| formula | case | method | remark | distance from the attacked Al to the leaving O [Å] | distance from the attacked Al to the molecule's N [Å] | distance from the molecule's N to the transferred H [Å] | distance from the leaving O to the transferred H [Å] |
|---|---|---|---|---|---|---|---|
| amorphous LaAlO3 | reaction Al-O + NH3 → Al-NH2 + H-O of one molecule with one Al-O bond, at one 1.81 Å bond picked as typical, with the attacked Al bonded to 4 O, and the leaving O to 2 Al and 2 La at angles of 94°, 97° and 158° to the bond, with the molecule beside it, before it reacts | r2SCAN+rVV10 | a learned potential made the glass; other bonds change too | 1.80 | 3.10 | 1.02 | 1.66 |